First-principles data

| Crystal | Space group | System | Functional | Remark | Result |
|---|---|---|---|---|---|
| HfNi5 | F-43m | - | BLYP | doubtful | density of states within about 0.4 eV of the Fermi energy 1.089 states/eV per atom; spin polarization near E_F -2.38 % |
| tetragonal Nb2TaC3 | I4/mmm, No. 139 | - | r2SCAN meta-GGA | - | density of states within about 0.4 eV of the Fermi energy 0.307 states/eV per atom |
| Ti2WMoS8 | P3m1 | Cl substituting for S (site 5 of 8), 1 in 24 | PBE+D3(BJ) | doubtful | density of states within about 0.4 eV of the Fermi energy 0.223 states/eV per atom |
| monoclinic Pt2SrBaSb6 | C2, No. 5 | neutral platinum monovacancy (site 2 of 2), calculated in a cell of 30 atoms | GGA-PBE | - | density of states within about 0.4 eV of the Fermi energy 0.438 states/eV per atom |